First-principles data

compound & system & functional & remark & harmonic wavenumber (intensity-weighted mean) [cm-1] \\
\hline
alpha-cristobalite SiO₂ (101) surface carrying 4.9 × 10¹⁴ single silanols/cm² & band of the O-H stretch of weakly hydrogen-bonded OH bonded to Si (the lower in wavenumber of 2 such; 2 modes per cell) at the reacting site before the step O-SiMe3* + Sn(NMe2)4 → O-Sn(NMe2)3* + SiMe3(NMe2) (earlier: SiMe3(NMe2) binds at O-H and loses NMe2 as HNMe2), lateral cell size 1.6 nm² & rev-vdW-DF2 & such values missed their lab check in r2SCAN+rVV10 & 3538 \\